Within r2SCANh, LiNb₂O₅ [P2₁/c] is found to have a formation energy of -2.71 eV/atom.
Within r2SCAN, Fe₃AlSi₂ [P3̄m1] is found to have a density of 6.62 g/cm³, an energy above competing phases of 7 meV/atom, a cohesive energy of 4.77 eV/atom and a states at Fermi level of 0.50 per eV per atom.